| formula | space group | system | theory | remark | ²⁹Si isotropic hyperfine coupling constant [MHz] | A_dip(²⁹Si) (A∥ = A_iso + 2A_dip) [MHz] |
|---|---|---|---|---|---|---|
| diamond cubic Si | Fd-3m | Au on Si's site next to interstitial Li, charge +1, spin 3/2, about C3v symmetry, nucleus: Si with 4 Si at 2.34 to 2.40 Å and 1 Li at 2.45 Å, 4.02 Å from the atom with the most spin, mean of 3 alike | HSE06 hybrid DFT | the ground state is unsure; the isotropic part lacks core polarization | -1.53 | -1.76 |
| 4H-silicon carbide | P63mc, hexagonal | complex formed by Ga replacing Si and Sc replacing Si, 4H polytype, charge -1, spin 1/2, on the hexagonal site of Si and the quasi-cubic site of Si, about Cs symmetry, nucleus: Si with 4 C at 1.83 to 1.88 Å, 1.83 Å from the atom with the most spin, mean of 2 alike | r²SCAN on HSE06 geometries | the isotropic part lacks core polarization | 25.2 | 0.61 |
| low quartz (silicon dioxide) | - | complex formed by Ge replacing Si and Hf replacing Si, charge -1, spin 1/2, about C1 symmetry, nucleus: Si with 4 O at 1.59 to 1.63 Å, 3.08 Å from the atom with the most spin | DD-PBE0 on HSE06 geometries | a lower, rearranged state exists; the isotropic part lacks core polarization | -8.39 | -0.75 |
| zinc-blende Si0.5Ge0.5 | - | Nb replacing Si, an ordered alloy, charge -1, spin 1, about Td symmetry, nucleus: Si with 4 Ge at 2.40 Å, 6.79 Å from the atom with the most spin, mean of 12 alike, the lower in isotropic coupling's size of 2 such | DD-PBE0 on HSE06 geometries | the isotropic part lacks core polarization | -0.95 | -0.04 |
| β-silicon nitride | P63/m, hexagonal | complex formed by Hf replacing Si and P replacing Si, charge 0, spin 1/2, about C1 symmetry, nucleus: Si with 4 N at 1.68 to 1.76 Å, 2.93 Å from the atom with the most spin | PBEsol on HSE06 geometries | this charge is never the stable one; the isotropic part lacks core polarization | -4.35 | -3.83 |
| sinoite (disilicon dinitride oxide) | - | complex formed by B replacing Si and a N-on-O antisite defect, charge -1, spin 1/2, about C1 symmetry, nucleus: Si with 1 O at 1.63 Å and 3 N at 1.70 to 1.75 Å, 3.93 Å from the atom with the most spin | HSE06 hybrid DFT | the isotropic part lacks core polarization | -7.58 | -0.90 |